Simulation summary

formula; symmetry; theory; remark; highest zone-center phonon [cm-1]
TiNb3Co7Pt; R3m; PET-OMat-S (machine-learned potential); without LO-TO splitting; 363
Ag4Zn2Sn2SOTe6; Cm; MACE-MPA-0 (machine-learned potential); without LO-TO splitting; 412
WRu2Ni; P4/mmm; DFT-LDA; without LO-TO splitting; 235
CrMo3C2N2; P3m1; DFT (PBEsol); without LO-TO splitting; 721
Hf2TiCr3C2; P3m1; PET-OMat-S (machine-learned potential); without LO-TO splitting; 629
MgZnTe2O8; P2; CHGNet 0.3.0 (machine-learned potential); without LO-TO splitting; 696
Ag9NTe3; Pm-3m; PET-MAD-S 1.6 (machine-learned potential); without LO-TO splitting; 218
Ni7Ag; Fmm2; EAM (force field); without LO-TO splitting; 306